{"formula": "Na2AlGaSe4", "sg": "I-42m", "xc": "HSE06", "remark": "doubtful: it includes the strain energy of another functional's geometry", "mixing energy relative to NaAlSe2 and NaGaSe2 in the I4/mcm structure [meV per atom]": 0.888}